DFT results

crystal; space group; case; measured; method; remark; result
NaBaTiNbO6; F-43m; -; -; MACE-MPA-0+D3(BJ) (machine-learned potential); -; V/N 12.8 Å^3/atom
rhombohedral BiFeO3; R3c; +2% uniaxial strain along [0001]; -; GGA-PBEsol; -; mean ε_trans -0.327 %
3C-SiC; F-43m; -; -; GGA-PBEsol; -; energy relative to the R3m phase 0.22 meV atom⁻¹
Co2ZnSn; P4/mmm; magnetic moments reversed on every other (110) plane; -; GGA-PBEsol; -; "electronic density of states near the Fermi level (within about 0.4 eV) 0.701 states/eV per atom; largest local magnetic moment (spin contribution) 0.000 μB; total energy with respect to the ferromagnetically initialised solution 0.62 meV per Co atom"
Ga4P3As; Pm; -; GaP0.75As0.25 (alloy, F-43m): band gap 2.12 eV (300 K, indirect, single-crystal epitaxial film, optical measurement); GGA-PBEsol; -; theoretical band-gap energy 1.04 eV
GeCO4; F-43m; -; -; SevenNet-l3i5+D3(BJ) (machine-learned potential); without LO-TO splitting; maximum zone-center phonon frequency (no LO-TO splitting) 1181 1/cm
TiSiN2O; Cm; -; -; LDA; doubtful: it includes the strain energy of another functional's geometry; formation energy per atom -2.01 eV atom⁻¹
Pb2AlNbO6; P4/mmm; -; -; HSE06@PBE; -; theoretical band-gap energy 2.45 eV